First-principles data

## NaAlSnP2(01-12) slab (P3m1)
r2SCAN+rVV10 results
remark: may be polar
E_surf: 0.67 J m-2